Formula; Space group; Case; Functional; Remark; Result
prereaction complex for gas-phase formation of Rh(CH3CH2O)F5 and HF from RhF6 and CH3CH2OH by protonolysis; -; quartet spin state; r2SCAN-D4//ωB97X-D3(BJ); not checked against measurements; enthalpy change from the free reactants at 298 K -83.4 kJ/mol
hexagonal Re; P6_3/mmc, No. 194; chromium diffusion via vacancies, occupying the Re lattice site, associated with a missing Re atom; optB86b-vdW on r2SCAN geometries; the same calculation in r2SCAN missed its lab check on differences between solutes; "E_a for diffusion, equilibrium c_v 4.72 eV; E_a for diffusion at constant c_v 1.39 eV"
reaction H2O* + O* → 2 OH* on Si-terminated NbSi2(10-12) precovered with 13.7 O per nm²; -; lateral cell area: 1.53 nm²; RPBE//rev-vdW-DF2; "the surface itself rearranges; the layer has a lower arrangement that the search missed; the layer rearranges into a higher form than its reference, and a lower one may exist; may include a further rebuilding of the surface; the barrier may be too low, as DFT didn't follow the whole path"; transition-state energy relative to the separately adsorbed products 2.70 eV
amorphous InGaZnO4 with a low mass density of 5.53 g cm⁻³; -; "Ga atom (bonded to 4 O; to 5 O without the defect; 2.26 Å from the defect) at an O vacancy (charge +2; the missing O was bonded to 1 In, 1 Ga and 2 Zn; nearest metals Zn at 1.5 Å, Ga at 2.3 Å, In at 2.4 Å, Ga at 3.2 Å and Zn at 3.3 Å)"; LAK on r2SCAN geometries; "such values missed their lab check; a learned potential made the glass; the sign means little, as η is near 1"; ⁷¹Ga quadrupolar coupling constant C_Q -13.8 MHz
interstitial-type O defect near the boundary of non-crystalline HfO2 on non-crystalline InGaZnO4; -; 3.2 Å into the amorphous HfO2 from interface 2, bonded to 1 Hf + 1 O at charge +2, bonded to 1 Ga + 2 In + 1 Zn at charge -2; HISS; "one site in one model; a metastable level in HSE06; the glass itself may hold the carrier; the defect moves or rebonds away from this site; its depth differs with its charge; the same calculation in HSE06 missed its lab check"; (+1/0) charge transition level above the VBM of amorphous InGaZnO4 0.98 eV
bare InAs(110); -; "surface In atom (bonded to 3 As, and to S of the adsorbate; 0.2 Å below the adsorbate-free surface's top heavy atom) beside the adsorbed product of the step H2S → SH* + H* (H2S dissociates at a bond to H), coverage 0.64 per nm²"; r2SCAN ΔSCF on r2SCAN+rVV10 geometries; "its lab check passed, but had no case like this; the product may have lower forms"; "XPS chemical shift of In 3d5/2 from the substrate component -0.06 eV; initial-state term of ΔE_B(In 3d5/2) relative to the substrate line -0.33 eV; In 3d5/2 XPS shift due to final-state effects, measured from the substrate's own peak 0.27 eV"
a-GaZnO (Ga:Zn = 1:2); -; "Zn atom (bonded to 4 O; 3.07 Å from the defect) at an O vacancy (charge +2; the missing O was bonded to 1 Ga and 2 Zn; nearest metals Zn at 1.7 Å, Ga at 2.6 Å, Zn at 3.1 Å, Zn at 3.2 Å and Ga at 3.3 Å)"; HSE06 on r2SCAN geometries; "such values missed their lab check; a learned potential made the glass"; ⁶⁷Zn quadrupolar coupling constant C_Q 18.2 MHz
Nb adatom on Os(0001); -; -; GGA-PBEsol; the same calculation in r2SCAN+rVV10 missed its lab check on metal adatoms; adatom binding energy relative to the free atom (negative = bound) -7.771 eV
cubic Rh; Fm-3m, No. 225; [1-12]-oriented step edge on the (110) face, non-reconstructed (11 9 -1) vicinal slab, 1 ML step height, 10.9 Å terrace width; RPBE on rescaled PBEsol geometries; "rough, as it depends on the slab's thickness; such dipoles came out smaller than the few measured ones"; step dipole per period along the edge (positive values lower the work function) -0.020 D
Ru(acetylacetonato)3 on (10-15)-oriented Ru with predeposited H at an areal density of 8.9 atoms/nm²; -; 1.69 nm² cell, acac: acetylacetonate; rev-vdW-DF2; -; "shortest adsorbate-surface Ru-Ru bond length 2.78 Å; nearest surface Ru distance from adsorbate O 2.04 Å; nearest surface Ru distance from adsorbate C 2.19 Å; maximum C-C bond length within the adsorbate 1.51 Å; longest intra-adsorbate Ru-O bond length 2.21 Å; longest intra-adsorbate C-O bond length 1.42 Å"
Pd/Au(100), single adatom at a close-packed step; -; -; transition-state theory on RPBE with r2SCAN+rVV10's prefactor; the same calculation in r2SCAN+rVV10 missed its lab check on barriers; "hop frequency per pathway on the terrace at 25 °C 0.46 s⁻¹; hop frequency per pathway on the terrace at 100 °C 170 s⁻¹; hop frequency per pathway on the terrace at 250 °C 150000 s⁻¹; hop frequency per pathway on the terrace at 400 °C 6.4e+06 s⁻¹"
hexagonal MoP; P-6m2, No. 187; interstitial nitrogen diffusion, highest saddle point for diffusion in the (001) plane, N coordinated by 1 P and 2 Mo; r²SCAN; -; "Bader charge on N -1.56 e; QTAIM atomic basin volume of N 9.3 Å^3"
the reaction SiH3Cl* → SiH2Cl* + H* on Si-terminated NiSi2(111) precovered with 1.7 PF3 per nm²; -; 1.15 nm² cell; optB88-vdW//rev-vdW-DF2; "not checked against measurements; an adsorbed state may be short-lived"; reaction energy at infinite separation of the adsorbed species -0.84 eV
ordered Hf0.5Zr0.5O2; Pc, No. 7; tungsten–vacancy defect pair (W_Hf–Va_O), polar orthorhombic phase, Hf and Zr in alternate (001) planes, charge +1, spin 1/2, on the O site with 2 Hf and 2 Zr at a mean 2.19 Å, about C1 symmetry, nucleus: Zr with 6 O at 2.06 to 2.23 Å, 3.41 Å from the atom with the most spin; HSE; "hardly checked against measurements for such a metal; the isotropic part lacks core polarization"; ⁹¹Zr anisotropic hyperfine coupling constant b (A∥ = a + 2b) 1.91 MHz
Al0.25Ga0.75N/Si3N4 heterostructure formed on the polar surfaces of Al0.25Ga0.75N; -; "Si atom (bonded to 4 N at 1.65 to 1.86 Å; 3.3 Å from the defect's centre; 5.1 Å into the amorphous Si3N4 from the interface at the metal face (0001) of Al0.25Ga0.75N) at interstitial H (charge +1; 4.7 Å into the amorphous Si3N4 from the interface at the N face (000-1) of Al0.25Ga0.75N) in a stack"; HSE06 ΔSCF; "atoms' shifts narrowly missed their lab check; one small model of the interface; the frozen core made Si's shifts 12% too large in test molecules"; defect-induced shift in the Si 2p binding energy of the same atom 0.39 eV
amorphous In-Ga-Zn-O (In:Ga:Zn = 1:3:2); -; "Ga atom (bonded to 4 O; 3.55 Å from the defect) at interstitial H (charge -1; as a hydroxyl; nearest metals Zn at 2.4 Å, Zn at 2.4 Å, Zn at 2.4 Å, Ga at 2.6 Å and In at 2.7 Å)"; r²SCAN; "not checked against measurements; a learned potential made the glass; metals trap two of the electrons, and in HSE06 such forms are almost never as stable as charge +1; includes a lasting rearrangement of the glass; without the cell's charged background, about 0.2 eV higher per unit of positive charge; with the core hole its sign may differ"; "Ga 1s BE shift (initial state only) vs. mean Ga BE of the defect-free film -0.27 eV; initial-state Ga 1s core-level binding energy shift relative to the same atom in the defect-free structure -0.28 eV"
amorphous GeSe2; -; reaction Se-Se + CH3OH → Se-OCH3 + H-Se of one molecule with one Se-Se bond, at one 2.38 Å bond picked for a low transition state, with the attacked Se bonded to 1 Ge and 1 Se, and the leaving Se to 1 Ge and 1 Se at an angle of 96° to the bond; r2SCAN on r2SCAN+rVV10 geometries; "barely checked against measurements; a learned potential made the glass; probably about 0.2 eV too low, to judge by coupled cluster on molecules; a higher saddle may lie on the way; counted from a lower form of the glass"; relative TS energy ΔE_TS (w.r.t. the gas-phase reactant and guest-free glass) 1.72 eV
cubic diamond (C); -; oxygen–tin defect pair (O_C–Sn_C), global-minimum configuration found for each charge state; HSE; -; "V_rel (q = +1, E_F = VBM) 18.0 Å^3; defect relaxation volume in charge state +1 at E_F = E_CBM 18.8 Å^3; lower bound over defect orientations of the formation energy change per unit tensile biaxial strain in the (001) plane, charge +1, Fermi level at VBM -1017 meV/%; upper bound over defect orientations of the formation energy change per unit tensile biaxial strain in the (001) plane, charge +1, Fermi level at VBM -754 meV/%; strain sensitivity of the defect formation energy under [110] uniaxial tensile stress, signed minimum over orientations (q = +1, Fermi level at VBM) -600 meV/%; maximum strain derivative of the defect formation energy over orientations, uniaxial tension along [110], charge state +1, Fermi level at the VBM -317 meV/%"
wurtzite ZnO doped with Ga (12.5% of cation sites), charge-compensated by cation vacancies (6.25% of cation sites); -; σ = 0, single SQS configuration, Zn39Ga6O48; r²SCAN; not checked against measurements; squared thickness-mode coupling factor k_t² 9.7 %
free-standing (001) slab of antipolar orthorhombic (Pbca) ZrO2 with 6 cation layers; -; indexed to 10.1 Å × 5.3 Å × 5.1 Å, uncovered surfaces, 1 Si for Zr per 53 Å² of cell area, dopants mid-slab; one-shot HSE06 on r2SCAN+rVV10 orbitals and geometries; not checked against measurements; dissolution energy of SiO2 (α-cristobalite) with formation of monoclinic ZrO2 2.221 eV per Si
amorphous Ga-Zn oxide (Ga:Zn = 5:1); -; "O atom (bonded to 3 Ga; 3.25 Å from the defect) at an O vacancy holding one H (charge -1; as H on metal; the missing O was bonded to 3 Ga; nearest metals Ga at 1.5 Å, Ga at 1.5 Å, Ga at 1.8 Å, Ga at 3.3 Å and Ga at 3.5 Å)"; r²SCAN; "not checked against measurements; a learned potential made the glass; metals trap two of the electrons; without the cell's charged background, about 0.2 eV higher per unit of positive charge; with the core hole its sign may differ"; "O 1s BE shift (initial state only) vs. mean O BE of the defect-free film 0.81 eV; initial-state O 1s core-level binding energy shift relative to the same atom in the defect-free structure 0.02 eV"
reaction SiH4(a) + I(a) → SiH3(a) + HI(a) on Si-terminated (112) tetragonal MoSi2 precovered to 5.6 I per nm²; -; lateral cell area: 1.24 nm²; harmonic transition-state theory on r2SCAN+rVV10//rev-vdW-DF2; "the same calculation in rev-vdW-DF2 missed its lab check on clean surfaces' barriers; the surface itself rearranges; the layer rearranges into a higher form than its reference, and a lower one may exist; the search may have missed a lower arrangement of the layer"; "log10 of the forward rate constant in site⁻¹ s⁻¹ at 200 °C and unit coverages -3.7; log10 of the forward rate constant in site⁻¹ s⁻¹ at 300 °C and unit coverages -0.9; log10 of the forward rate constant in site⁻¹ s⁻¹ at 400 °C and unit coverages 1.0"
fluorinated beta-Ga2O3(010), 11.6 F/nm²; -; reaction Ga(NH2)2* + F* → Ga vacancy + GaF(NH2)2(g) at a top Ga atom (originally bonded to 3 F and 2 O), A = 1.37 nm² per surface cell; RPBE//r2SCAN+rVV10; "not checked against measurements; the surface is metastable, as it has a lower form"; ΔE_des of the etch product 3.38 eV
cubic Al3Sc; Pm-3m, No. 221; L1_2, 4 GPa constant pressure, tensile load along [100], other stress components relaxed, stress and strain referenced to the state under pressure; r²SCAN; -; "transverse strain ε_[010] under an applied tensile strain of 1% -0.2 %; transverse strain ε_[010] under an applied tensile strain of 2.5% -0.4 %; transverse strain ε_[010] under an applied tensile strain of 5% -0.8 %; transverse strain ε_[010] under an applied tensile strain of 7.5% -1.1 %; transverse strain ε_[010] under an applied tensile strain of 10% -1.5 %; transverse strain ε_[010] under an applied tensile strain of 12.5% -1.8 %"